Crystal; Space group; Theory; Remark; ΔE_f [eV/atom]
Zr₄GeCdC₂; P6̄m2, hexagonal; RPA@r2SCAN; -; -0.76
LiY2Cu2; P4/mbm; r²SCAN; -; -0.15
Mn₃Pt₁₂Cu; P4/mmm, tetragonal; GGA-PBEsol; -; -0.27
Mn₂FePd₆; Fmmm, orthorhombic; r²SCAN; "not the ground state; doubtful: it includes the strain energy of another functional's geometry"; -0.29